crystal & space group & case & functional & strain averaged over the two transverse directions [%] \\
\hline
Hf2Zr4CB5 & P3m1 & -3% uniaxial strain along [0001] & GGA-PBEsol & 1.040 \\